{"formula": "F in place of O at the 180° domain wall on (010) in polar orthorhombic (Pca21) Hf0.5Zr0.5O2", "case": "with the tetragonal pattern reversed and the polar layers in register, which is locally Pbca, cations ordered in planes that alternate along c, charge +1, defect at (0.25, 0.75, 0.25) of the non-polar parent's cell, 3-fold O site, one defect per 53 Å² of wall, wall moving with oxygen crossing the cation plane", "xc": "LDA on r²SCAN+rVV10 geometries", "remark": "not checked against measurements; uncorrected for its images' field, which can attract the wall", "barrier to the wall stepping through the defect in the more favourable direction [eV]": 0.804, "migration barrier for the domain-wall step through the defect, harder direction [eV]": 0.872, "overall activation energy for the domain wall to cross the defect, easier direction [eV]": 0.866, "highest overall energy barrier for domain-wall motion past the defect in the harder direction [eV]": 0.872}
{"formula": "gaseous NbI4", "case": "10 Pa in 100 Pa N₂", "xc": "unimolecular rate theory on CCSD(T)//PBE0-D3(BJ)", "remark": "the same calculation in ωB97M-V missed its lab check on main-group rates", "decadic logarithm of the maximum total rate coefficient for single-step unimolecular decomposition in s⁻¹ at 100 °C": -21.2, "decadic logarithm of the maximum total rate coefficient for single-step unimolecular decomposition in s⁻¹ at 200 °C": -13.7, "decadic logarithm of the maximum total rate coefficient for single-step unimolecular decomposition in s⁻¹ at 300 °C": -9.0, "decadic logarithm of the maximum total rate coefficient for single-step unimolecular decomposition in s⁻¹ at 400 °C": -5.8, "lower bound on decomposition temperature T_dec, defined by a total one-step unimolecular rate of 0.01 s⁻¹ [°C]": 585}
{"formula": "model 2 of the SiO₂/Si₃N₄ interface", "case": "N atom (bonded to 2 Si at 1.66 to 1.68 Å with an angle of 88°; 0.0 Å from the defect's centre; 1.3 Å into the amorphous Si3N4 from the interface) at an N dangling bond (backed by two Si) (charge -1; 1.3 Å into the amorphous Si3N4 from the interface) in a stack", "xc": "PBEsol ΔSCF on HSE06 geometries", "remark": "atoms' shifts narrowly missed their lab check; one small model of the interface", "N 1s core-level shift (CLS) referenced to the same atom in the defect-free cell [eV]": -2.64, "N 1s ΔBE, initial-state part (with defect minus without, same atom) [eV]": -2.11, "screening part of the defect-induced N 1s core-level shift (same atom, with vs. without the defect) [eV]": -0.53}
{"formula": "amorphous Si3N4 with 4.3 NH2 and 4.3 NH per nm², carrying the product of N-H* + Mo(NMe2)4 → N-Mo(NMe2)3* + HNMe2", "case": "reaction Mo(NMe2)3* + H2 → MoH(NMe2)2* + HNMe2, 1.16 nm² periodic slab, gas held at 10 Pa", "xc": "transition-state theory on r²SCAN+rVV10", "remark": "not checked against measurements; a structure isn't fully relaxed; its edge-sharing tetrahedra may be unusually reactive; one patch of a glass that a learned potential made; the reference surface relaxed to a lower form; the slab has a lower form", "log10 of the site-normalised net rate (s⁻¹) at 150 °C, parallel reactions not considered": -8.8, "log10 of the site-normalised net rate (s⁻¹) at 250 °C, parallel reactions not considered": -6.7, "log10 of the site-normalised net rate (s⁻¹) at 350 °C, parallel reactions not considered": -5.3, "log10 of the site-normalised net rate (s⁻¹) at 450 °C, parallel reactions not considered": -4.2}
{"formula": "surface reaction Si₂H₆* → SiH₃SiH₂* + H* on the Ni-terminated δ-Ni₂Si(100) surface (axes b < a < c)", "xc": "r²SCAN+rVV10//rev-vdW-DF2", "remark": "not checked against measurements; a bond is so stretched that an adsorbate may be little more than its pieces", "ΔrE for separately adsorbed species [eV]": -0.14}
{"formula": "acid dissociation [Zn(HSO₄)(H₂O)₅]⁺ ⇌ [Zn(SO₄)(H₂O)₅] + H⁺ in water", "case": "ligand, in any protonation state: sulfate", "xc": "r²SCAN-D4/SMD//B3LYP-D4 with no outer waters and a literature proton hydration energy", "remark": "the same calculation in ωB97M-V/SMD missed its lab check; the method's mean absolute error on like measurements is 4.0 log units", "−log₁₀ Ka (T = 25 °C)": -2.1}
{"formula": "rupture of the Si–N linkage of Si(NHSiH₃)₂(NH₂)–NH₂ (a molecular model of silicon nitride) by HF and H₃O⁺ acting together in water", "case": "3 additional explicit water molecules, 1 M preassociated etchant, associative pathway", "xc": "PBE0-D3(BJ)/SMD//B3LYP-D4", "remark": "this method missed its lab check; in ωB97M-V/SMD it lies below a neighboring minimum, so is no barrier from that side", "Gibbs energy ΔG at 25 °C of transition state 2 (2 hydrogen transfers) referenced to infinitely separated reactants [kJ mol⁻¹]": -62.7}
{"formula": "gaseous CBr⁻", "case": "triplet, anion of: bromomethylidyne radical", "xc": "ωB97M-V//ωB97X-D3(BJ)", "remark": "the singlet is spin-contaminated, so the true gap is probably about twice this", "electronic energy of the singlet state with respect to the triplet state [eV]": 0.53}
{"formula": "gas-phase dissociative ionization e⁻ + PHMe → PMe⁺ + H + 2 e⁻", "xc": "PBE0-D3(BJ)//ωB97X-D3(BJ)", "remark": "not checked against measurements", "0 K thermochemical limit for the reaction [eV]": 12.01}
{"formula": "Si-substituted Pbca Hf₀.₅Zr₀.₅O₂ (antipolar orthorhombic), Si/(all cations) = 6.25%", "case": "-2% biaxial strain relative to the polar phase's (111) plane, lowest-energy orientation for this phase, one Hf₁₅Zr₁₅Si₂O₆₄ SQS cell", "xc": "r²SCAN+rVV10", "remark": "not checked against measurements", "calculated band gap (counting any defect levels) [eV]": 4.15}
{"formula": "monoclinic HfO2", "sg": "P21/c", "case": "Re on Hf's site, in its lowest form at each charge", "xc": "DD-r²SCAN", "remark": "the supercell may bias an open shell's anisotropy; not checked against measurements", "minimum principal component of the elastic dipole tensor for q = 0 (positive = expansive) [eV]": -7.6, "intermediate eigenvalue of the elastic dipole tensor in charge state 0 (positive for lattice expansion) [eV]": 0.0, "P1 in the 0 charge state (elastic dipole principal values ordered P1 ≥ P2 ≥ P3, positive for dilatation of the crystal) [eV]": 4.3}
{"formula": "O⁻ + MnBr₂ dissociation channel of isolated MnOBr₂⁻", "xc": "ωB97M-V//ωB97X-D3(BJ)", "remark": "not checked against measurements; unsure, as CCSD(T) disagrees; spin-contaminated", "fragmentation energy at 0 K [eV]": 4.41}
{"formula": "Cp adsorbed on Rh(111) precovered with 9.9 O per nm²", "case": "slab cell with a surface area of 1.01 nm²", "xc": "optB88-vdW//rev-vdW-DF2", "remark": "the same calculation in rev-vdW-DF2 missed its lab check on clean surfaces; the search may have missed a lower arrangement of the layer", "E_form using CH₄ gas and H₂ gas as references [eV]": 5.00, "shift in adsorption energy vs. the clean surface (positive if weaker) [eV]": 1.31}
{"formula": "aqueous conversion of [Mn(C2H3O2)(H2O)4]⁺ (distorted octahedral, sextet, ligand bound by 2 carboxyl O) to [Mn(C2H3O2)(H2O)3]⁺ (trigonal bipyramidal, sextet, ligand bound by 2 carboxyl O)", "case": "balanced by liquid water; ligand, in any protonation state: acetate", "xc": "ωB97M-V/SMD//B3LYP-D4 with no outer waters", "remark": "not checked against measurements", "ΔG°(25 °C) [kJ mol⁻¹]": 16.9}
{"formula": "4H-silicon carbide", "case": "C-on-Si antisite adjacent to a vacancy on the Si sublattice (C_Si–V_Si), 4H polytype, charge -1, spin 3/2, on the hexagonal site of Si and the quasi-cubic site of Si, about Cs symmetry, nucleus: C with 3 Si at 1.82 to 1.84 Å, 3.41 Å from the atom with the most spin, mean of 2 alike", "xc": "HSE06", "smallest-magnitude principal value of the ¹³C hyperfine tensor [MHz]": 25.9, "A(¹³C) principal value (second largest in magnitude) [MHz]": 26.1, "largest-magnitude principal component of the carbon-13 HFC tensor [MHz]": 75.2, "core-polarization contribution to the ¹³C isotropic hyperfine coupling constant [MHz]": -18.8}
{"formula": "the gas-phase reaction GeH3(SMe) → GeH2 + MeSH", "xc": "ωB97M-V//PBE0-D3(BJ)", "remark": "not checked against measurements", "enthalpy change of the reaction at 298 K [kJ mol⁻¹]": 180.1, "free energy change ΔG for the reaction at 298 K, 1 bar [kJ mol⁻¹]": 135, "free energy change ΔG for the reaction at 500 K, 1 bar [kJ mol⁻¹]": 104, "free energy change ΔG for the reaction at 700 K, 1 bar [kJ mol⁻¹]": 74}
{"formula": "monoclinic zirconia", "sg": "P2₁/c", "case": "Si at the Zr position adjacent to a native O interstitial (Si_Zr–Oᵢ), -2 charge state, on the oxygen site with 3 zirconium neighbors between 2.05 and 2.16 Å", "xc": "r2SCAN", "Bader charge of one O atom 4.1 Å from the defect center (lower value of the 2 types at that distance) [e]": -1.48, "partial charge q from Bader analysis of one O atom 4.1 Å away from the defect center, the higher in signed value of 2 types there [e]": -1.28, "net atomic charge from Bader analysis for one O atom 4.4 Å from the center of the defect [e]": -1.50, "net atomic charge from Bader analysis for one Zr atom 4.7 Å from the center of the defect [e]": 2.65, "net atomic charge from Bader analysis for one Zr atom 4.9 Å from the center of the defect [e]": 2.65, "net atomic charge from Bader analysis for one O atom 5.1 Å from the center of the defect [e]": -1.53}
{"formula": "trigonal diniobium nitride", "sg": "P-31m", "case": "Ni impurity, chemical potentials bounded by the elemental phases or spontaneous vacancy formation, competing compounds not considered", "xc": "r2SCAN", "remark": "not checked against measurements", "activation energy for interstitial diffusion at equilibrium under Nb-rich conditions, referenced to the most stable site [eV]": 2.46, "activation energy for interstitial diffusion at equilibrium under N-rich conditions, referenced to the most stable site [eV]": 3.79}
{"formula": "an intermediate of the gas-phase ligand exchange VOCl3 + BH3 → VH(O)Cl2 + BH2Cl", "case": "singlet, with both the old and the new bonds", "xc": "PBE0-D3(BJ)//ωB97X-D3(BJ)", "remark": "not checked against measurements", "enthalpy relative to the separated reactants at 298 K [kJ mol⁻¹]": -64.5}
{"formula": "gaseous TaF5(NCMe)", "case": "name: (acetonitrile)pentafluorotantalum", "xc": "ωB97M-V//ωB97X-D3(BJ)", "remark": "not checked against measurements", "IP_ad (cation rearranges during geometry optimization) [eV]": 11.86, "adiabatic electron affinity EA_ad [eV]": 1.08, "anion vertical electron detachment energy (VEDE) [eV]": 2.92}
{"formula": "tetragonal molybdenum disilicide", "sg": "I4/mmm", "case": "self-supporting film (orientation (001), thickness 1.17 nm), 9-atomic-layer slab, Si-terminated on both sides, unrelaxed spacing of 1.29 Å to the subsurface Mo layer, ordered F adlayer of 9.7 atoms/nm² on the top surface", "xc": "r2SCAN", "N(EF) per atom of the conductor [states/(eV atom)]": 0.241}
{"formula": "amorphous In-Ga mixed oxide with a molar In-to-Ga ratio of 1:2", "case": "Ga atom (neighbours O at 1.81, 1.94, 1.94 and 2.07 Å; nearest metal Ga at 2.91 Å; 2.08 Å from the defect) at an O vacancy (charge +1; the missing O was bonded to 3 Ga; nearest metals Ga at 2.0 Å, Ga at 2.1 Å, Ga at 2.4 Å, Ga at 2.8 Å and Ga at 3.3 Å)", "xc": "r2SCAN", "remark": "not checked against measurements; a learned potential made the glass; this method's Ga and In couplings were 30 to 70% too small in two measured radicals; the isotropic part lacks core polarization; this form is never the stable one in HSE06", "isotropic hyperfine coupling a_iso of gallium-69 [MHz]": 593, "⁶⁹Ga principal hyperfine coupling (smallest in magnitude) [MHz]": 572, "⁶⁹Ga HFC tensor principal value of intermediate magnitude [MHz]": 574, "⁶⁹Ga hyperfine tensor eigenvalue of greatest magnitude [MHz]": 632}
{"formula": "β-gallium oxide", "sg": "C2/m", "case": "C at the O position (C_O), 3-fold O site (2 tetrahedral Ga neighbors), q = 0, off-site C configuration, n_def = 1e20 cm⁻³", "xc": "r²SCAN + T-matrix and Boltzmann transport", "remark": "this method missed its lab check; the longest shear waves are probably too slow", "⟨τph-def⁻¹⟩ at 1 THz (mass difference only) [ns⁻¹]": 0.00024}
{"formula": "tetragonal Cu2 Te2 Tl1", "sg": "I4/mmm", "case": "crystal structure from r2SCAN", "xc": "PBEsol", "ballistic conductance per unit area across the (001) plane [×10¹⁵ S/m²]": 0.135, "ballistic conductance per unit area across the (100) plane [×10¹⁵ S/m²]": 0.352, "ballistic conductance per unit area across the (110) plane [×10¹⁵ S/m²]": 0.374, "ballistic conductance per unit area across the (101) plane [×10¹⁵ S/m²]": 0.343, "ballistic conductance per unit area across the (111) plane [×10¹⁵ S/m²]": 0.369}
{"formula": "bare Cu(111)", "case": "reaction HexSH → C6H13S* + H* (by S-H scission; HexSH = hexanethiol), 0.88 nm² cell", "xc": "rev-vdW-DF2//r²SCAN+rVV10", "remark": "r2SCAN+rVV10 missed its lab check on barriers; crowded by its periodic images", "activation energy Ea referenced to the adsorbed state [eV]": 0.47}
{"formula": "HN(CH3)2 adsorbed on Si-terminated Mo3Si(110)", "xc": "rev-vdW-DF2", "remark": "this method missed its lab check on binding energies", "harmonic Gibbs free energy of adsorption at 10 Pa and 200 °C [eV]": 0.12, "harmonic Gibbs free energy of adsorption at 10 Pa and 300 °C [eV]": 0.38, "harmonic Gibbs free energy of adsorption at 10 Pa and 400 °C [eV]": 0.64}
{"formula": "gas-phase electron-impact dissociative ionization e + TaCl₂(NH₂) → TaCl(NH₂)⁺ + Cl + 2e", "xc": "B2GP-PLYP-D3(BJ)//ωB97X-D3(BJ)", "remark": "not checked against measurements; a ground state's spin is unsure", "0 K thermochemical limit for the reaction [eV]": 12.03}
{"formula": "Σ19 [1-10](116) symmetric tilt boundary in CsCl-type RhAl", "xc": "r2SCAN", "r_void,max (void center to nearest nucleus) [Å]": 2.11}
{"formula": "amorphous indium gallium zinc oxide with an atomic ratio of In:Ga:Zn = 2:2:1", "case": "O atom (bonded to 1 In, 1 Ga and 1 Zn at 1.83 to 2.06 Å), defect-free, melt-quenched sample 3", "xc": "r2SCAN", "remark": "such values missed their lab check; a learned potential made the glass", "¹⁷O NMR quadrupolar coupling parameter C_Q [MHz]": 5.81, "quadrupole asymmetry parameter η": 0.64}
{"formula": "H interstitial in 3:2:1 (In:Ga:Zn) amorphous In-Ga-Zn oxide", "case": "sample mean", "xc": "r²SCAN + transition-state theory", "remark": "a learned potential made the glass; the activation energy is too high, to judge by measurements", "common logarithm of the defect's diffusion coefficient in cm² s⁻¹, charge state +1, 100 °C": -16.8, "common logarithm of the defect's diffusion coefficient in cm² s⁻¹, charge state +1, 200 °C": -13.5, "common logarithm of the defect's diffusion coefficient in cm² s⁻¹, charge state +1, 300 °C": -11.4, "common logarithm of the defect's diffusion coefficient in cm² s⁻¹, charge state +1, 400 °C": -10.0}
{"formula": "methylated amorphous SiO2 (a model of SiOCH), with 2.8 Si-CH3 and 1.4 OH per nm², carrying the product of O-H* + Ru(tmm)(CO)3 → O-Ru(CO)3(tmm·H)*", "case": "reaction Ru(CO)3(tmm·H)* + H2 → RuH(CO)3* + tmm·H2, 1.45 nm² cell", "xc": "ωB97M-V//r²SCAN+rVV10", "remark": "not checked against measurements; one patch of a glass that a learned potential made; the precursor's own reaction is doubtful; the slab may have a lower form", "activation energy Ea referenced to the adsorbed state [eV]": 1.44, "energy of the transition state with respect to the separated reactants [eV]": 1.36, "reaction energy to the adsorbed products, relative to the separated reactants [eV]": -0.81, "ΔE_rxn (separated reactants → separated products) [eV]": 0.72, "ΔEr for non-interacting reactants going to non-interacting products, with the surface annealed [eV]": 0.57, "gaseous product desorption energy [eV]": 1.53}
{"formula": "(101) tetragonal zirconium trialuminide surface", "sg": "I4/mmm", "case": "outer planes as cut: Al/Zr/Al/Al at depths of 0.0/0.5/1.0/1.5 Å, axes: 4.0 × 4.0 × 17.3 Å", "xc": "RPBE//rev-vdW-DF2", "remark": "not checked against measurements", "E_vac − EF [eV]": 4.16, "observed": "ZrAl3 (phase not stated): work function 3.31 eV (1400 K, approximate)"}